Calculated properties

[SOGGA] Ti7NbMo2Ni2 (I4mm): density of states within about 0.4 eV of the Fermi energy = 1.254 states/eV per atom, energy of mixing ΔE_mix (reference states: Ti4MoNi and Nb4MoNi, both in space group P4/mmm) = 6.012 meV atom⁻¹
[r2SCAN+rVV10] Ca2MgZnBi4 (I-4m2), neutral Zn-on-Bi antisite defect (ZnBi) (4-fold site), 32-atom cell (remark: doubtful): density of states within about 0.4 eV of the Fermi energy = 0.248 states/eV per atom